Computed values

We ran DD-PBE0 on HSE06 geometries on Ba substituting for Hf complexed with Ba substituting for Hf (BaHf–BaHf) in m-hafnium(IV) oxide (charge -1, spin 1/2, about C1 symmetry, nucleus: Hf with 7 O at 2.07 to 2.32 Å, 3.79 Å from the atom with the most spin) (remark: this charge is never the stable one) and found that its N↑ − N↓ in the atom's Voronoi cell is 0.011 electrons.